(110)-oriented Fr<sub>2</sub>Ni<sub>3</sub>Te<sub>4</sub> surface in Fmmm, 11.4 Å thick layer by r2SCAN+rVV10 -> γ<sub>surf</sub> 0.70 J m-2
Zn3In in Cmcm, (001) surface, 8.4 Å film by PET-OMat-S (machine-learned potential) -> γ<sub>surf</sub> 0.51 J m-2
(11-20)-oriented HgGaSbTe surface in R3m, 4.4 Å thick layer by DFT (PBEsol) -> γ<sub>surf</sub> 0.27 J m-2
(001)-oriented scheelite-type CaMoO<sub>4</sub> surface, 8.5 Å thick layer by DFT (PBEsol) -> γ<sub>surf</sub> 0.48 J m-2
GaAl2As3 in Pmn21, (100) surface, 12.1 Å film by MS2 (remark: doubtful: it includes the strain energy of another functional's geometry) -> γ<sub>surf</sub> 0.83 J m-2
(001)-oriented Au<sub>2</sub>Cu surface in I4/mmm, 17.2 Å thick layer by r2SCAN+rVV10 (remark: doubtful: it includes the strain energy of another functional's geometry) -> γ<sub>surf</sub> 1.11 J m-2
(110)-oriented Y<sub>3</sub>Cu<sub>2</sub> surface in Cmmm, 8.5 Å thick layer by r2SCAN meta-GGA -> γ<sub>surf</sub> 1.27 J m-2
(001)-oriented Pb<sub>2</sub>O<sub>3</sub> surface in P2<sub>1</sub>/c, 10.8 Å thick layer by r2SCAN meta-GGA -> γ<sub>surf</sub> 0.74 J m-2
(100)-oriented MgAg<sub>2</sub>Cu surface in I-4m2, 9.8 Å thick layer by r2SCAN meta-GGA -> γ<sub>surf</sub> 1.09 J m-2
(11-20)-oriented CsSrBr<sub>3</sub> surface in R3c, 12.5 Å thick layer by r2SCAN meta-GGA (remark: doubtful: it includes the strain energy of another functional's geometry) -> γ<sub>surf</sub> 0.23 J m-2
Mn5FeCo6 in Cmmm, (010) surface, 6.0 Å film by DFT (PBEsol) -> γ<sub>surf</sub> 2.83 J m-2
Sc8AgGa2 in C2/m, (110) surface, 4.4 Å film by HSE12 (remark: doubtful: it includes the strain energy of another functional's geometry) -> γ<sub>surf</sub> 1.15 J m-2
(11-20)-oriented Sc<sub>4</sub>ZnC<sub>2</sub>Bi surface in P-6m2, 6.7 Å thick layer by MACE-MPA-0 (machine-learned potential) -> γ<sub>surf</sub> 1.16 J m-2
(110)-oriented YScIrNi surface in F-43m, 11.6 Å thick layer by DFT (PBEsol) -> γ<sub>surf</sub> 1.41 J m-2
(110)-oriented MnCo<sub>4</sub> surface in I4/m, 11.6 Å thick layer by DFT-LDA (remark: doubtful: it includes the strain energy of another functional's geometry) -> γ<sub>surf</sub> 3.12 J m-2
(001)-oriented La<sub>2</sub>GaN<sub>3</sub> surface in C2/c, 11.9 Å thick layer by DFT-LDA (remark: doubtful: it includes the strain energy of another functional's geometry) -> γ<sub>surf</sub> 1.48 J m-2
(001)-oriented Fe<sub>2</sub>IrRh<sub>6</sub> surface in C2/m, 19.3 Å thick layer by DFT (PBEsol) -> γ<sub>surf</sub> 2.49 J m-2
Tl2Se5 in C2/m, (010) surface, 12.3 Å film by BEEF-vdW (remark: doubtful: it includes the strain energy of another functional's geometry) -> γ<sub>surf</sub> 0.18 J m-2
(101)-oriented Zn<sub>2</sub>SiO<sub>4</sub> surface in I-42m, 4.0 Å thick layer by BEEF-vdW -> γ<sub>surf</sub> 0.71 J m-2
(010)-oriented Cs<sub>2</sub>ZnSi surface in Cmcm, 19.4 Å thick layer by vdW-DF3-opt1 (remark: doubtful: it includes the strain energy of another functional's geometry) -> γ<sub>surf</sub> 0.46 J m-2
(11-20)-oriented Ti<sub>2</sub>CoNi<sub>2</sub>Si<sub>4</sub> surface in P3m1, 7.7 Å thick layer by HSE06 hybrid DFT (remark: doubtful: it includes the strain energy of another functional's geometry) -> γ<sub>surf</sub> 2.19 J m-2
(100)-oriented TiFe<sub>2</sub>Al<sub>5</sub> surface in I4/mmm, 9.8 Å thick layer by EAM (force field) -> γ<sub>surf</sub> 1.20 J m-2
(010)-oriented PtAg<sub>3</sub> surface in C2/m, 5.7 Å thick layer by r2SCAN+SOC (remark: doubtful: it includes the strain energy of another functional's geometry) -> γ<sub>surf</sub> 1.30 J m-2
(11-20)-oriented Sr<sub>2</sub>ScBiO<sub>6</sub> surface in R-3, 8.7 Å thick layer by vdW-DF (remark: doubtful: it includes the strain energy of another functional's geometry) -> γ<sub>surf</sub> 1.15 J m-2